the reaction RuCp2* + O* → Ru(cyclo[CCHCHCHCH])(Cp)* + OH* on Ru(0001) by optB88-vdW//rev-vdW-DF2 (remark: this method puts whole depositions too far uphill) → reaction energy (each species adsorbed separately) -1.68 eV